Computed values

PbGeBr4 (P2/m) by r2SCAN+rVV10+SOC => total-energy difference E − E_C2 8.77 meV per atom